crystal; space group; case; method; remark; magnetization M [μB/atom]; measured
cubic Mn3GaN; Pm-3m, #221; -; DFT-LDA; -; 0.5; -
PtSi; -; (010) film, about 7 Å thick, with Co for the outermost Pt; DFT-LDA; -; 0.0; -
hexagonal Mn3Ge; P63/mmc, #194; -; DFT (PBEsol); -; 1.1; Mn3Ge (D0_22, I4/mmm): saturation moment per atom = 0.23 μB (298 K, composition Mn3.4Ge)
orthorhombic FeOCl; Pmmn, #59; -; rVV10; not the ground state; 1.3; -
stranskiite (CuZn2As2O8); -; (001)-oriented surface, 6.3 Å thick film; PBEsol0; -; 0.1; -
tetragonal LiCoO2; P4/mmm, #123; -; PBE+U; -; 0.9; -
cubic NiO; -; (001)-oriented surface, 8.4 Å thick film; DFT (PBE); "not the ground state; doubtful"; 0.9; -
B2 CoFe; -; (110)-oriented surface, 15.8 Å thick film; DFT (PBEsol); -; 2.2; -